DFT results

Sr2LuInTe4 (space group P2/m) was studied in DFT-HSE06, where its onset of strong absorption (10 per μm) equals 2.340 eV, its reflectance at 589 nm equals 29.55 %, its refractive index at 589 nm equals 3.363, its extinction coefficient at 589 nm equals 0.239, its refractive index at 193 nm equals 1.310 and its extinction coefficient at 193 nm equals 2.319. InMn2N (space group P6_3/mmc, no. 194) was studied in SevenNet-0 (machine-learned potential) (remark: not the ground state; without LO-TO splitting), where its highest zone-center phonon equals 232 cm⁻¹.